First-principles data

the asymmetric 21.8° grain boundary (1 -5 3)/(1 -17 5) (Σ21) in fcc Cu was studied in GGA-PBEsol (remark: not checked against measurements), where its grain boundary energy (γgb) equals 0.82 J m⁻². Within RPBE, the Σ3 [1-10] asymmetric tilt grain boundary joining the (110) and (114) planes in rocksalt ZrN (remark: not checked against measurements) is found to have a GBE (grain boundary energy) of 1.192 J m⁻². Within r²SCAN, the Σ51 (551)[1-10] symmetric tilt grain boundary in fcc Ag (remark: this method missed its lab check) is found to have a grain boundary energy (γgb) of 0.457 J m⁻² and an excess volume per unit area of 0.29 Å. the (20-23) twin boundary in WC-type TaN was studied in GGA-PBEsol (remark: not checked against measurements; a lower structure may exist), where its GBE (grain boundary energy) equals 2.465 J m⁻².